Compound	System	Functional	Remark	IR band intensity per simulation cell (sum over both field directions parallel to the surface) [km/mol]
alpha-cristobalite SiO2 (101) surface carrying 4.9 × 10¹⁴ single silanols/cm²	band of the O-H stretch of OH bonded to Zr (the 3rd highest in wavenumber of 3 such; one mode per cell) at the reacting site before the step Zr-O-H* + Hf(NMe2)4 → Zr-O-Hf(NMe2)3* + HNMe2 (earlier: ZrCl4 binds at O-H and loses Cl as HCl, then H2O replaces the grafted group's Cl with OH, releasing HCl (three times)), in-plane cell area of 1.6 nm²	DFT (PBEsol)	not checked against measurements; rough, from few k-points	57